Calculated properties

Task: estimate the r2SCAN result for ZnPbP2 [I-42d].
Answer: volume 24 Å³ per atom